Calculated properties

formula, space group, case, theory, result
HfZr2S2Te4, Cm, -, rVV10, formation energy -1.1 eV per atom
Ni2TeSe3, C2/m, -, r2SCAN+D3(BJ), mean distance from Te to its 3 nearest neighbours 2.545 Å
Ga3Al2PAs4, Cm, "(010) surface, 4.0 Å film", HSE, ionization energy 5.9 eV
Hf2Zr10AlGaSb4, Imm2, -, HSE12, calculated band gap 0.0 eV